| Compound | Space group | Theory | r2SCAN-calculated gap in the absence of spin-orbit effects [eV] |
|---|---|---|---|
| KVTeO<sub>5</sub> | No. 14 | DFT (r2SCAN) | 3.53 |